Computed values

crystal; case; method; result
bare anatase TiO2(001); recoil ejection of O from the surface, kick along the outward normal to the O atom, which has 2 O-Ti bonds to the surface and lies 0.01 Å below the highest atom, 1.28 nm² cell at 0 K, one trajectory after a recoil of 10.17 eV; r2SCAN molecular dynamics; "force pulling the O back (at 59.25 fs) 0.57 eV/Å; force pulling the O back (at 73.99 fs) 0.18 eV/Å"
initially bare Al(100), then modified (added O: 0.8 per nm²); recoil ejection of O from the surface, kick along the outward normal to the O atom, which has 3 O-Al bonds to the surface and is outermost, 1.27 nm² cell at 0 K, one trajectory after a recoil of 9.129 eV; r2SCAN molecular dynamics; force pulling the O back (at 61.21 fs) 0.39 eV/Å